Within r2SCAN+U, Ni₄B₂S₆O₂₅ (space group P-3, No. 147) is found to have a bulk-to-shear modulus ratio of 1.40, a longitudinal wave velocity of 6.25 km s⁻¹, a transverse speed of sound of 3.78 km s⁻¹, an average sound speed v_avg of 4.18 km s⁻¹, a ΘD of 559 K and a minimum lattice thermal conductivity of 1.6 W/mK.
Within r²SCAN, Sn₂Nb₃Ti₃ (space group R32, No. 155) (remark: metallic, and in good metals electrons carry most of the heat) is found to have a bulk-to-shear modulus ratio of 3.79, a longitudinal wave velocity of 5.08 km s⁻¹, a transverse speed of sound of 2.24 km s⁻¹, an average sound speed v_avg of 2.53 km s⁻¹, a ΘD of 286 K and a minimum lattice thermal conductivity of 0.77 W/mK.